Simulation summary

Task: estimate the r2SCAN+rVV10 result for Si0.5Ge0.5(100)-(2×1), each dimer atom carrying one H, after 3.3 HCl per nm² have adsorbed (1.23 nm² cell) (remark: a rebuilt layer, which a real surface needn't reach; one random arrangement of the alloy; this method missed its lab check on level shifts).
Answer: vacuum level shift relative to the unmodified surface, referenced to the electrostatic potential deep in the slab 0.44 eV

Task: estimate the r2SCAN+rVV10 result for m-WO3(001), clean before modification, with 1.8 O nm⁻² converted to 2 Br each (1.08 nm² cell).
Answer: vacuum level shift relative to the unmodified surface, referenced to the electrostatic potential deep in the slab 0.21 eV

Task: estimate the rev-vdW-DF2//r2SCAN+rVV10 result for the reconstructed clean β-Si3N4(0001) surface after adsorption of 12.0 H/nm² (1.50 nm² cell) (remark: a rebuilt layer, which a real surface needn't reach).
Answer: vacuum level shift relative to the unmodified surface, referenced to the electrostatic potential deep in the slab -1.41 eV

Task: estimate the RPBE//r2SCAN+rVV10 result for bare 2×2-reconstructed Si(111) containing adatoms and rest atoms, following iodine adsorption to 11.7 × 10¹⁴ cm⁻² (1.53 nm² cell) (remark: a rebuilt layer, which a real surface needn't reach; r2SCAN+rVV10 missed its lab check on level shifts).
Answer: vacuum level shift relative to the unmodified surface, referenced to the electrostatic potential deep in the slab 0.86 eV

Task: estimate the r2SCAN+rVV10 result for the initially bare GaN(10-10) surface at HBr coverage of 3.0 nm⁻² (0.99 nm² cell).
Answer: vacuum level shift relative to the unmodified surface, referenced to the electrostatic potential deep in the slab 0.99 eV